First-principles data

I at the Te position in BeTe (beryllium telluride) (F-43m) was studied in HSE06 hybrid DFT (remark: further charges may be stable), where its transition level above valence band (+1/-1) equals 2.61 eV and its transition level below conduction band (+1/-1) equals 0.09 eV. GeBi2Te4 on SnS2 was studied in HSE06 with a spin-orbit shift, where its calculated lower sheet's gap equals 2.457 eV and its calculated upper sheet's gap equals 0.532 eV. In5Sn (C2/m) was studied in r2SCAN meta-GGA, where its energy above hull equals 39 meV/atom. BaAu2Ge2 (I4/mmm) was studied in r2SCAN meta-GGA, where its quadrupole coupling size (Au) equals 39.9 MHz and its highest NQR line (Au) equals 20.0 MHz. Within r2SCAN with HSE06 band edges, interstitial Sn in SnB4O7 (Pmn21) (in the growth that favours it most) (remark: further charges may be stable) is found to have a formation energy with Fermi level at valence band top (charge +4) of -1.73 eV and a formation energy with Fermi level at valence band top (charge +3) of 0.32 eV. Within r2SCAN meta-GGA, Sc5Mg2Ni2Cu (P4/mbm) is found to have a mean Bader charge (Mg) of 0.62 e. Within HSE06 hybrid DFT, Te on Si's site in diamond cubic Si (Fd-3m) (remark: further charges may be stable) is found to have a zero phonon line (hole capture at charge +1) of 0.67 eV, a relaxation energy (hole capture at charge +1) of 0.09 eV, a mean phonon energy (hole capture at charge +1) of 46 meV, an emission peak if radiative (hole capture at charge +1) of 0.58 eV and an emission width at 300 K (hole capture at charge +1) of 0.18 eV. Hole transport in RbLiSO4 (lithium rubidium sulfate) (P21/c) was studied in r2SCAN with spin–orbit coupling (remark: The holes are so heavy that they may hop rather than move in bands, which the calculation assumes), where its highest power factor over relaxation time (600 K) equals 5.5 ×10¹⁰ W/(m K² s). Within r2SCAN meta-GGA, the 197Au Mössbauer spectrum of Mg2AuZn (P21/m) is found to have a quadrupole splitting (Au) of 2.27 mm/s, a field gradient Vzz (Au) of 20.8 ×10²¹ V/m² and a field gradient's asymmetry (Au) of 0.42. Rb2PuSe3 (C2/m) was studied in r2SCAN+rVV10, where its calculated band gap with spin-orbit coupling equals 0.40 eV. Sr2HgI4 (R-3m) was studied in r2SCAN+rVV10, where its field gradient Vzz (Hg) equals -1.06 ×10²¹ V/m² and its field gradient's asymmetry (Hg) equals 0.00. The 197Au Mössbauer spectrum of La2CoAuN (P4/mmm) was studied in r2SCAN meta-GGA, where its quadrupole splitting (Au) equals -0.46 mm/s, its field gradient Vzz (Au) equals -4.30 ×10²¹ V/m² and its field gradient's asymmetry (Au) equals 0.06.